Computed values

With PBEsol, we obtain for InZrSc (space group P63/mmc, No. 194) an E_f of -0.36 eV per atom.